Computed values

* bare Rh(111), C atom (in C8H24N4Ta; bonded to 3 H and N; one of 8 alike) of reacted Ta(NMe2)5 (split into C8H24N4Ta (on Rh) and C2H6N (on Rh)), coverage 1.01 per nm²: r2SCAN ΔSCF on r2SCAN+rVV10 geometries (remark: not checked against measurements; other products may be lower; the hole is probably overscreened in this small cell; a charge-transfer final state, so the main line may lie higher) ΔEB(C 1s) relative to C bound to 3 H and N in PDMAT vapor, vacuum-referenced by adding the adsorbate-free surface's work function 0.34 eV, final-state (screening) part of the C 1s shift (relative to C bonded to 3 H and N in gaseous Ta(NMe2)5, after adding the adsorbate-free surface's work function) -1.42 eV
* amorphous oxide with a metal composition of In:Ga:Zn = 2:1:1, O atom (bonded to 2 Ga and 2 Zn at 1.88 to 2.23 Å), defect-free, quenched sample 1: LAK on r2SCAN geometries (remark: such values missed their lab check; a learned potential made the glass) NQCC C_Q for ¹⁷O 1.70 MHz
* hydrogenated amorphous silicon, with 10% H (modelled as H12Si108), one HCl molecule: r2SCAN on r2SCAN+rVV10 geometries (remark: not checked against measurements; a learned potential made the glass; for the intact gas, which may also react with the glass; may be too low, as a cell with no path isn't counted) median permeation activation energy EP (2 cells, maximum along the most favorable pathway through the glass, measured from the free gas) 2.67 eV, median Ea for diffusion (highest transition state on the easiest route through the glass vs. the most stable site, n = 2 cells) 2.20 eV
* bare Ru(0001), surface Ru atom (bonded to 9 Ru, and to C and Ru of the adsorbate; level with the adsorbate-free surface's top heavy atom) beside reacted Ru(EtCp)2 (split into C14H16Ru (on Ru) and 2 × H (on Ru)), coverage 0.99 per nm²: r2SCAN on r2SCAN+rVV10 geometries (remark: other products may be lower) Ru Bader charge (ground state) 0.07 e, net Bader charge of the core-ionized ruthenium atom, core-hole charge included -0.22 e